DFT results

CdSn5O6 [Pm], sheet, 2 layers
functional: r2SCAN+D3(BJ)
mean distance to the closest neighbouring atom: 2.163 angstrom
distance between the outermost atomic planes: 7.122 angstrom
average interlayer spacing: 4.765 angstrom

tetragonal Ag8Ga [I4/mmm], neutral H_i, 27-atom supercell, Ga-rich conditions
functional: r2SCAN-L
remark: doubtful: it includes the strain energy of another functional's geometry
formation energy E_f: 0.75 eV

(110)-oriented monoclinic CoNi2Sn4 surface [C2/m], 7.6 Å thick
functional: r2SCAN+rVV10
DOS within ~0.2 eV of EF: 0.718 states/eV per atom

(10-11)-oriented rhombohedral La4InGa2 surface [R-3m], 13.4 Å thick
functional: mBEEF
work function: 2.70 eV

WMo9Ge4Si2 [P1]
functional: HSE
DOS within ~0.4 eV of EF: 0.463 states/eV per atom

rhombohedral tellurium trioxide (TeO3) [R-3c], Ta_Te, doped with 12.5% tantalum
functional: DFT-LDA
remark: doubtful
total magnetic moment per cell: 0.189 μB
highest spin moment of any atom: 0.006 μB

orthorhombic calcium orthostannate (Ca2SnO4) [Pbam], As_Sn, on 1 of 4 sublattice sites
functional: PET-OMat-S (machine-learned potential)
ΔE_sub: 2.38 eV

hexagonal SrNb6Sn6 [P6/mmm], neutral Nb_Sn (site 3 of 3), supercell of 26 atoms
functional: r²SCAN
DOS within ~0.4 eV of EF: 0.569 states/eV per atom

Sc6SeS5 [C2/m], (010) surface, 16.5 Å film
functional: r2SCAN+SOC
DOS within ~0.2 eV of EF: 0.388 states/eV per atom

Rb2Ni3S4 [Fmmm], (110) surface, 10.0 Å film
functional: HISS
remark: doubtful: a missing or small moment may come from starting with too little spin, or none
work function: 4.11 eV

Sc3RhCo2 [P4/mmm], (101) surface, 5.9 Å film
functional: r²SCAN
remark: doubtful
work function: 3.45 eV

trigonal Ga3AlB4N8 [P3m1], Si_B (site 2 of 4), doped with 25% silicon
functional: vdW-DF-cx
remark: doubtful
total magnetic moment per cell: 0.211 μB
highest spin moment of any atom: 0.023 μB

rhombohedral Fe3Co3Ni [R3m]
functional: GGA-PBEsol
cell volume per atom: 10.7 Å^3/atom

petedunnite (CaZnSi2O6) [C2/c], B substituting for Si, 1 in 8
functional: DD-r2SCANH
computed E_gap (HOMO-LUMO): 4.799 eV
total magnetic moment per cell: 1 μB
highest spin moment of any atom: 0.682 μB

(110)-oriented tetragonal NbPt2 surface [I4/mmm], 11.9 Å thick
functional: HSE
computed energy band gap: 0.00 eV

TaNb2Mo2Si10 [Fmmm], neutral Nb-on-Mo antisite, 45-atom cell, from the pure elements
functional: r2SCAN+rVV10
formation energy E_f: 0.01 eV

orthorhombic ordered Cu2Te0.5Se2.5 [Pmmn], Bi_Se (next to 4 Cu), on 1 of 20 sublattice sites
functional: HSE
remark: doubtful: it includes the strain energy of another functional's geometry
ΔE_sub: 0.78 eV

K2NiF4-type calcium orthogermanate
functional: GGA-PBEsol
remark: doubtful: it relaxed to a cell whose proportions differ from the given one's by over 8%
hole effective mass mh* harmonically averaged over directions: 1.219 m0

(001)-oriented orthorhombic V2WSi6 surface [C222], 19.1 Å thick
functional: GGA-PBEsol
DOS within ~0.2 eV of EF: 0.656 states/eV per atom

pyrite-type tin dioxide [Pa-3], W_Sn, on 1 of 8 sublattice sites
functional: r²SCAN
ΔE_sub: 0.35 eV

Cs2VF4 [I4/mmm], Cl substituting for F (next to 1 V), 1 in 20
functional: r²SCAN
remark: not the ground state
a-axis length: 4.289 angstrom
lattice constant c: 15.09 angstrom
average distance from the dopant site to its nearest neighbor: 2.464 angstrom
relative variation of the volume per atom: 3.701 %

(11-20)-oriented trigonal ordered MgSe0.5Te0.5 surface [P3m1], 13.2 Å thick
functional: PBEsol+D3(BJ)
electron affinity (EA): 3.54 eV

(010)-oriented orthorhombic GdFeC2 surface [Amm2], 13.5 Å thick
functional: GGA-PBEsol
remark: doubtful
magnetic moment: 1.83 μ_B/atom

(100)-oriented monoclinic SnSe3 surface [P2_1/m], 11.2 Å thick
functional: MS1
ionization energy: 4.86 eV

(010)-oriented orthorhombic Ti5Nb surface [Amm2], 6.5 Å thick
functional: GGA-PBEsol
work function: 3.43 eV

orthorhombic CaAuAl2 [Cmcm], In_Al, on 1 of 16 sublattice sites
functional: r²SCAN
DOS within ~0.4 eV of EF: 0.298 states/eV per atom

MoRuAl [I4mm], (110) surface, 4.2 Å film
functional: HSE12s
computed energy band gap: 0.00 eV

orthorhombic Y2Sc2Sb3Te [Cmmm]
functional: r²SCAN
computed energy band gap: 0.00 eV

(010)-oriented monoclinic Mo2N3 surface [Cm], 4.3 Å thick
functional: vdW-DF2
remark: doubtful: it includes the strain energy of another functional's geometry
surface formation energy: 2.06 J m⁻²

(11-20)-oriented rhombohedral BaOsF6 surface [R-3m], 3.8 Å thick
functional: HSE
computed energy band gap: 2.23 eV

Ir2Si [Pnma], (010) surface, 6.0 Å film
functional: r2SCAN+SOC
remark: doubtful: it includes the strain energy of another functional's geometry
surface formation energy: 2.35 J m⁻²

cubic NaLuPd6O8 [Pm-3], neutral Na_Pd, supercell of 32 atoms
functional: r²SCAN
remark: doubtful: the moment doesn't fit the electron count, so bands are partly filled on this k-mesh
total magnetic moment per cell: 0.565 μB
highest spin moment of any atom: 0.062 μB